First-principles data

| Compound | Symmetry | Functional | Average volume per atom [Å3/atom] |
|---|---|---|---|
| VHg | P21/m | SCAN+rVV10 | 17.3 |